Formula & Space group & Theory & Volume per atom [Å³/atom] \\
\hline
hexagonal ordered Rb$_{0.5}$Na$_{0.5}$ScS$_2$ & P-6m2 & PET-MAD-S 1.6+D3(BJ) (machine-learned potential) & 21.9 \\